Q: What does r2SCAN+rVV10 give for FeTi2O5 (Cmcm)?
A: The largest spin moment on one atom is 3.541 μB.

Q: What does r²SCAN give for Ba2AuP (11-20) (R3m, No. 160) (film 9.1 angstroms in thickness)?
A: The surface energy is 0.43 J/m².

Task: estimate the MN15-L result for a scandium-on-aluminum substitution (Sc_Al) in C11b Cr2Al (1 of 9 replaced).
Answer: density of states within about 0.4 eV of the Fermi level 0.713 states/eV per atom

Task: estimate the HSE06+D3(BJ) result for a neutral tungsten-site vacancy (v_W) in WVS3Se (Imm2, No. 44) (24-atom supercell).
Answer: net spin moment of the cell 4 μB and largest spin moment on one atom 1.169 μB

Q: What does SCAN give for RuSn2 (I4/mcm, No. 140)?
A: The density of states within about 0.4 eV of the Fermi level is 0.619 states/eV per atom.

Q: What does PET-MAD-S 1.6 (machine-learned potential) give for Ti6CuGa2 (P-62m)?
A: The formation energy is -0.30 eV per atom.

Task: estimate the HSE result for Ti4ZnGeC2 (11-20) (P-6m2, No. 187) (film 4.6 angstroms in thickness).
Answer: theoretical band gap 0.00 eV

Task: estimate the r²SCAN result for Nb5CuO6 (P4/mmm, No. 123) (widely separated impurity pair).
Answer: density of states within about 0.4 eV of the Fermi level 0.283 states/eV per atom

Q: What does r²SCAN give for Cu12GaGe3 (Fmm2, No. 42)?
A: The formation energy is -0.02 eV per atom.

Task: estimate the mTASK result for Hf4PtPd (P4/mmm, No. 123).
Answer: density of states within about 0.4 eV of the Fermi level 0.514 states/eV per atom

Q: What does r²SCAN give for an iodine-on-selenium substitution (I_Se) in kesterite-type Cu2ZnSnSe4 (1 of 20 replaced) (remark: doubtful)?
A: The substitution energy is 0.84 eV.

Q: What does HSE give for InAl2GaAs2P2 (Pmm2, No. 25)?
A: The volume is 22.8 Å³ per atom.